Calculated properties

formula, symmetry, system, method, average lateral strain [%]
MnSe, P63/mmc, +0.5% uniaxial strain along [0001], GGA-PBEsol, -0.150